Computed values

crystal	symmetry	measured	functional	remark	result
Mg3PoSe2	Cc	-	r²SCAN+rVV10	-	calculated smallest direct gap 2.28 eV; calculated energy gap including spin-orbit interaction 1.87 eV
BaAg2SiTeSe3	P1	-	HSE06	-	calculated smallest direct gap 1.14 eV; calculated energy gap including spin-orbit interaction 1.14 eV; calculated minimum vertical band gap in the presence of SOC 1.14 eV
CsPdH	Cmcm	-	HSE06	-	calculated smallest direct gap 2.21 eV; calculated energy gap including spin-orbit interaction 2.14 eV
CsMnSb	P4/nmm	-	HSE06	-	calculated smallest direct gap 1.41 eV; calculated energy gap including spin-orbit interaction 1.31 eV
Sr2PuO4	Pbam	-	HSE06	-	calculated smallest direct gap 3.51 eV
YbFeO4	I41/amd	-	HSE06	-	calculated smallest direct gap 1.87 eV
Li4MgGe2S7	Cc	Li4MgGe2S7 (monoclinic): band gap 4.12 eV	HSE06	-	calculated smallest direct gap 3.96 eV; calculated energy gap including spin-orbit interaction 3.83 eV
Sr3P14	P21/c	-	HSE06	-	calculated smallest direct gap 2.58 eV; calculated energy gap including spin-orbit interaction 2.53 eV
Cs2KMnF6	I4/mmm	-	GW (G₀W₀@r²SCAN)	-	calculated smallest direct gap 4.96 eV; calculated energy gap including spin-orbit interaction 4.96 eV; absolute energy difference between the majority- and minority-spin VBMs 3.12 eV; separation of the spin-resolved conduction band edges E_c↑ and E_c↓ 1.69 eV; QP renormalization factor Z_VBM 0.77; QP renormalization factor Z_CBM 0.76
Ga2TeSe2	Cc	-	HSE06	-	calculated smallest direct gap 2.12 eV; calculated energy gap including spin-orbit interaction 2.01 eV; calculated minimum vertical band gap in the presence of SOC 2.01 eV
CeAuBr6	C2/m	-	HSE06	-	calculated smallest direct gap 1.17 eV; calculated energy gap including spin-orbit interaction 0.96 eV
Ce3BiO4Cl4	Pmm2	-	HSE06	-	calculated smallest direct gap 3.28 eV
ThCoSb	F-43m	-	r²SCAN	-	calculated smallest direct gap 1.19 eV; calculated energy gap including spin-orbit interaction 0.67 eV
MnGe2O6	P42/mnm	-	HSE06	-	calculated smallest direct gap 2.79 eV
potassium lanthanum tetrafluoride (KLaF4)	Pnma	-	HSE06	-	calculated smallest direct gap 9.41 eV; calculated energy gap including spin-orbit interaction 9.33 eV
C6H7N3OS	P-1	-	HSE06	-	calculated smallest direct gap 3.11 eV; calculated energy gap including spin-orbit interaction 3.07 eV
Ba2Y2O5	C2/m	-	GW (G₀W₀@r²SCAN)	-	calculated smallest direct gap 5.01 eV; QP renormalization factor Z_VBM 0.76; QP renormalization factor Z_CBM 0.84; calculated energy gap including spin-orbit interaction 4.84 eV; calculated minimum vertical band gap in the presence of SOC 5.02 eV
Cs2SrZn2Se4	C2/m	-	HSE06	-	calculated smallest direct gap 2.86 eV; calculated energy gap including spin-orbit interaction 2.79 eV
Sb4O5F2	P21/c	-	r²SCAN+rVV10	-	calculated smallest direct gap 3.56 eV; calculated energy gap including spin-orbit interaction 3.17 eV
neptunium(IV) selenite (Np(SeO3)2)	P21/c	-	HSE06	-	calculated smallest direct gap 3.51 eV
MnGe4Se5	I4	-	HSE06	-	calculated smallest direct gap 1.17 eV
TlHg2PaCl6	Fm-3m	-	HSE06	-	calculated smallest direct gap 2.35 eV; calculated energy gap including spin-orbit interaction 2.17 eV; calculated minimum vertical band gap in the presence of SOC 2.17 eV
Ag3InS3	P21/c	-	r²SCAN	-	calculated smallest direct gap 0.75 eV
Ag2PbGaF8	P2/m	-	HSE06	-	calculated smallest direct gap 1.03 eV; calculated energy gap including spin-orbit interaction 0.98 eV
Cs2TlBiO4	I-4	-	HSE06	-	calculated smallest direct gap 2.17 eV; calculated energy gap including spin-orbit interaction 1.42 eV; calculated minimum vertical band gap in the presence of SOC 1.84 eV
RbSrPuBr6	P-31c	-	r²SCAN+rVV10	-	calculated smallest direct gap 1.10 eV; calculated energy gap including spin-orbit interaction 0.95 eV
TlInGeF6	P3m1	-	r²SCAN	-	calculated smallest direct gap 4.10 eV; calculated energy gap including spin-orbit interaction 3.73 eV
Rb3NdTb2Se6	C2/m	-	r²SCAN+rVV10	4f levels left out	calculated smallest direct gap 2.63 eV
BeCdSn2P4	I-4	-	HSE06	-	calculated smallest direct gap 1.59 eV; calculated energy gap including spin-orbit interaction 1.55 eV; calculated minimum vertical band gap in the presence of SOC 1.55 eV
AmSi2O2N2	P1	-	HSE06	-	calculated smallest direct gap 1.51 eV
Bi2GaSe4Cl	C2/m	-	HSE06	-	calculated smallest direct gap 1.60 eV; calculated energy gap including spin-orbit interaction 1.30 eV; calculated minimum vertical band gap in the presence of SOC 1.40 eV
Ca2CePaP4	P2/m	-	HSE06	-	calculated smallest direct gap 0.85 eV